DFT results

Calculations on an N atom (in C3H8N; bonded to 2 C, and to Al of the surface) of reacted Hf(NEtMe)4 (split into C9H24HfN3 (on Al and N) and C3H8N (on Al)) on bare AlN(10-10) (coverage 0.59 per nm²) with r2SCAN ΔSCF on r2SCAN+rVV10 geometries (remark: not checked against measurements; other products may be lower) yield a nitrogen 1s core-level shift (CLS) from the N site with 2 C and one Hf as nearest neighbours in an isolated Hf(NEtMe)4 molecule of -0.02 eV, an initial-state contribution to the N 1s core-level shift relative to N bonded to 2 C and Hf in gas-phase Hf(NEtMe)4 of 1.01 eV and a relaxation contribution to the N 1s chemical shift, referenced to N bonded to 2 C and one Hf in the free Hf(NEtMe)4 molecule of -1.03 eV.